Computed values

N12 gives orthorhombic Ga₆AlN₃As₄ (Imm2, #44) a volume of 17 Å³/atom.
r2SCAN+D3(BJ) gives monoclinic HgTeSe₂ (C2/m, #12) a volume of 28 Å³/atom.